Computed values

Q: What does r2SCAN with a full core hole give for an O atom (neighbours In at 2.09 Å (which has 3 O), In at 2.20 Å (5 O), In at 2.30 Å (6 O); 3.23 Å from the defect) at an O vacancy (charge 0; the missing O was bonded to 3 In and 1 Ga; nearest metals In at 1.5 Å, In at 2.1 Å, In at 2.4 Å, Ga at 2.8 Å and In at 3.7 Å) in melt-quenched amorphous InGaZnO4 (quench rate 270 K/ps) (remark: such values missed their lab check; a learned potential made the glass)?
A: The shift of the onset of the O K-edge absorption (relative to the same atom without the defect) is -0.40 eV and the shift of the centroid of the O K-edge absorption (relative to the same atom without the defect) is -0.38 eV.

Q: What does LAK with a full core hole on r2SCAN geometries give for an O atom (of a hydroxyl; neighbours Ga at 1.88 Å (which has 4 O), In at 2.22 Å (5 O); H at 0.978 Å; 0.98 Å from the defect) at interstitial H (charge +1; as a hydroxyl; nearest metals Ga at 2.3 Å, Zn at 2.5 Å, In at 2.6 Å, Ga at 3.0 Å and In at 3.2 Å) in amorphous mixed oxide of indium, gallium and zinc in the atomic proportions 2:3:1 (remark: such values missed their lab check; a learned potential made the glass)?
A: The shift of the onset of the O K-edge absorption (relative to the same atom without the defect) is 1.97 eV and the shift of the centroid of the O K-edge absorption (relative to the same atom without the defect) is 0.44 eV.